Computed values

Task: estimate the rev-vdW-DF2//r²SCAN+rVV10 result for the reaction O-H* + SiCl4 → O-SiCl3* + HCl (first ligand exchange) on hydroxylated anatase TiO2(001), with 4.7 terminal OH per nm² (1.28 nm² cell) (remark: r2SCAN+rVV10 missed its lab check on barriers; a lower path may exist; the saddle covers only part of the step).
Answer: transition-state energy relative to the separated reactants 0.34 eV and reverse activation barrier measured from the adsorbed final state 1.01 eV

Q: What does r²SCAN+rVV10 give for the reaction O-H* + Ru(tmm)(CO)3 → O-Ru(CO)3(tmm·H)* (Ru(tmm)(CO)3 = tricarbonyl(trimethylenemethane)ruthenium) at a full inhibitor layer of acetylacetone (enol) (bound by Hacac + OH* → C5H7O2* + H2O; 3.6 per nm²), less one molecule per cell, on amorphous Al₂O₃ surface bearing 7.2 OH groups per nm² (lateral cell area: 1.11 nm²) (remark: not checked against measurements; an unconfirmed saddle; one patch of a glass that a learned potential made; the slab has a lower form)?
A: The transition-state energy relative to the separated reactants is 1.31 eV, the surface reaction barrier starting from the adsorbed state is 1.77 eV and the E_TS(inhibited) − E_TS(uninhibited), each at its best site is 0.84 eV.

Task: estimate the optB88-vdW//r²SCAN+rVV10 result for the reaction [C4H10O3P]H* + Hf(MeCp)2Me(OMe) → [C4H10O3P]Hf(MeCp)2(OMe)* + CH4 (Hf(MeCp)2Me(OMe) = methoxo(methyl)bis(methylcyclopentadienyl)hafnium) at a full inhibitor layer of butylphosphonic acid (bound by BuPO3H2 → PC4H10O3* + ½ H2; 5.4 per nm²) on clean (110) surface of tungsten (lateral cell area: 1.48 nm²) (remark: not checked against measurements; from a constrained structure, not a true saddle).
Answer: transition-state energy relative to the separated reactants 4.44 eV and surface reaction barrier starting from the adsorbed state 5.26 eV

Q: What does rev-vdW-DF2 on r²SCAN+rVV10 geometries give for the reaction Si-H + HF → Si-F + H2 of one molecule with one Si-H bond in amorphous SiC:H dielectric whose H atomic fraction is 42% (represented by Si₄₀C₄₄H₆₀) (at one bond of length 1.49 Å chosen for a low saddle-point energy, nearest-neighbour distances of the attacked Si 1.49 Å (H) and 1.86, 1.90, 1.92 Å (C), leaving H coordinated to 1 Si) (remark: barely checked against measurements; the glass is a bond-switching model; probably about 0.2 eV too low, to judge by coupled cluster on molecules)?
A: The ΔE‡ (relative to the separated gas molecule and glass) is 0.77 eV and the transition-state energy above the molecule's lowest state beside the bond is 1.12 eV.

Task: estimate the optB88-vdW//r²SCAN+rVV10 result for the reaction HfCp(NMe2)3 → HfCp(NMe2)3* (between the inhibitors; HfCp(NMe2)3 = (cyclopentadienyl)tris(dimethylamido)hafnium) at a full inhibitor layer of 1,3-dimethylimidazol-2-ylidene (bound by IMe + H* → C5H9N2*; 0.8 per nm²) on amorphous HfO₂ surface bearing 6.7 OH groups per nm² (lateral cell area: 1.19 nm²) (remark: not checked against measurements; one patch of a glass that a learned potential made; the top may be a constrained point on the way into the layer).
Answer: transition-state energy relative to the separated reactants -1.06 eV and surface reaction barrier starting from the adsorbed state 0.31 eV

Task: estimate the rev-vdW-DF2 on r²SCAN+rVV10 geometries result for the reaction Si-O + H2 → Si-H + H-O of one molecule with one Si-O bond in phosphosilicate glass with one P to eight Si (modelled as Si32P4O74) (at one 1.62 Å bond picked as typical, with the attacked Si bonded to 4 O, and the leaving O to 2 Si at an angle of 137° to the bond) (remark: barely checked against measurements; the glass is a bond-switching model; probably about 0.2 eV too low, to judge by coupled cluster on molecules).
Answer: ΔE‡ (relative to the separated gas molecule and glass) 2.59 eV and transition-state energy above the molecule's lowest state beside the bond 2.52 eV

Q: What does optB88-vdW//r²SCAN+rVV10 give for the reaction [C6H4N3]* + Mo(CO)6 → [C6H4N3]Mo(CO)5* + CO at a full inhibitor layer of benzotriazole (bound by benzotriazole + NH2* → C6H4N3* + NH3; 3.4 per nm²) on a-Si₃N₄ with an areal density of 4.3 per nm² for NH₂ and 4.3 per nm² for NH (lateral cell area: 1.16 nm²) (remark: not checked against measurements; its edge-sharing tetrahedra may be unusually reactive; one patch of a glass that a learned potential made; other bonds change too; the slab has a lower form)?
A: The transition-state energy relative to the separated reactants is 0.91 eV, the surface reaction barrier starting from the adsorbed state is 1.72 eV, the E(adsorbed products) − E(separated reactants) is 0.44 eV and the overall energy change of reaction from isolated reactants to isolated products is 0.45 eV.

Task: estimate the rev-vdW-DF2//r²SCAN+rVV10 result for the reaction SiH2(g) + H* → SiH3* (insertion in a surface bond) at a surface Si atom on hydrogen-covered 4H-SiC(112̄0) (1.07 nm² slab cell) (remark: not checked against measurements; a structure isn't fully relaxed).
Answer: transition-state energy relative to the separated reactants -0.87 eV

Task: estimate the r²SCAN+rVV10 result for the reaction [C8H17S]* + HfCp(NMe2)3 → NMe2* + [C8H17S]Hf(C5H5)(NMe2)2 (HfCp(NMe2)3 = (cyclopentadienyl)tris(dimethylamido)hafnium) at a full inhibitor layer of 1-octanethiol (bound by OctSH → C8H17S* + ½ H2; 6.1 per nm²) on clean (111) surface of copper (lateral cell area: 1.48 nm²) (remark: not checked against measurements; a surface atom is drawn up, over an unknown barrier; an inhibitor lifts off the surface, over an unknown barrier; from a constrained structure, not a true saddle).
Answer: transition-state energy relative to the separated reactants 4.65 eV and surface reaction barrier starting from the adsorbed state 5.13 eV

Task: estimate the rev-vdW-DF2//r²SCAN+rVV10 result for the reaction Hacac → acac* + H* (by O-H scission; Hacac = acetylacetone (enol)) on wurtzite CoO(0001) with 5.7 bridging OH per nm² (a model of cobalt's native oxide) (1.40 nm² cell) (remark: r2SCAN+rVV10 missed its lab check on barriers; a higher saddle may lie on the way; the saddle may be that of another motion; this method nearly closes the oxide's gap).
Answer: transition-state energy relative to the separated reactants -1.18 eV and largest step barrier relative to a minimum on the path 0.01 eV

Q: What does r²SCAN+rVV10 give for the reaction Ru(dmbd)(CO)3 → Ru(dmbd)(CO)2* + CO (Ru(dmbd)(CO)3 = tricarbonyl(2,3-dimethylbutadiene)ruthenium) at a full inhibitor layer of acetic acid (bound by AcOH + OH* → C2H3O2* + H2O; 3.4 per nm²), less one molecule per cell, on amorphous SiO₂ surface bearing 4.1 OH groups per nm² (lateral cell area: 1.45 nm²) (remark: not checked against measurements; one patch of a glass that a learned potential made; the slab has a lower form)?
A: The transition-state energy relative to the separated reactants is 1.05 eV, the surface reaction barrier starting from the adsorbed state is 1.78 eV, the E(adsorbed products) − E(separated reactants) is 1.00 eV and the overall energy change of reaction from isolated reactants to isolated products is 1.19 eV.

Q: What does optB88-vdW//r²SCAN+rVV10 give for the reaction O-H* + Ru(tmm)(CO)3 → O-Ru(CO)3(tmm·H)* (Ru(tmm)(CO)3 = tricarbonyl(trimethylenemethane)ruthenium) at a full inhibitor layer of acetic acid (bound by AcOH + OH* → C2H3O2* + H2O; 3.8 per nm²), less one molecule per cell, on disordered RuO₂ layer on Ru(0001), with 3.8 OH per nm² (a model of ruthenium's native oxide) (lateral cell area: 1.57 nm²) (remark: not checked against measurements; its electronic state is in doubt; one patch of a glass that a learned potential made; other bonds change too; the reference layer relaxed to a lower form)?
A: The transition-state energy relative to the separated reactants is 0.31 eV, the surface reaction barrier starting from the adsorbed state is 1.25 eV, the E_TS(inhibited) − E_TS(uninhibited), each at its best site is 0.50 eV and the E(adsorbed products) − E(separated reactants) is -0.32 eV.